DFT results

Within r2SCAN meta-GGA, WMoCr2 in Fm-3m, No. 225 is found to have a ΔH_f of 0.17 eV per atom. Ca2RuZn3 in R-3m, No. 166 was studied in r2SCAN meta-GGA, where its imaginary part of the interband dielectric function at 3 eV equals 11 and its imaginary part of the interband dielectric function at 5 eV equals 3.4. Within r2SCAN meta-GGA, La2MnN3 in P1, No. 1 is found to have a current spin polarization of 100 %. Sn2OClF in Cmme, No. 67 was studied in HSE06 hybrid DFT, where its calculated bandgap equals 2.69 eV. Within r2SCAN+rVV10, NaInSn2I6 in R3 is found to have a cell volume per atom of 41.3 Å3/atom. Nb3Rh2Au in P4/mmm, No. 123 was studied in r2SCAN meta-GGA, where its average QTAIM atomic volume of Nb equals 14.0 Å³, its average QTAIM atomic volume of Rh equals 17.6 Å³ and its average QTAIM atomic volume of Au equals 20.2 Å³. Within r2SCAN+U+rVV10, Rb2MnI5 in I4mm, No. 107 is found to have an effective density of states in the valence band at 300 K of 2.9e+19 cm^-3, a ΔE to next VB (same spin) of 0.00 eV and a magnitude of the VBM offset between spin channels of 0.25 eV. Within r2SCAN+rVV10, CsRbWSe4 in P21/m, No. 11 is found to have a ΔH_f of -1.01 eV per atom. Within r2SCAN meta-GGA, K2Ti(IO3)6 in R-3, No. 148 is found to have a bulk elastic modulus of 28 GPa. Hf2CuAl3 in Cm, No. 8 was studied in r2SCAN meta-GGA, where its cell volume per atom equals 16.8 Å3/atom. Within r2SCAN meta-GGA, Sr3Ca2Al9 in R-3m, No. 166 is found to have a mean imaginary dielectric constant ε₂ due to interband transitions at wavelengths of 800 to 2500 nm of 38. Within r2SCAN+rVV10, Ga2PoSe4 in I4/m, No. 87 is found to have a calculated minimum direct band gap with spin-orbit coupling of 2.20 eV.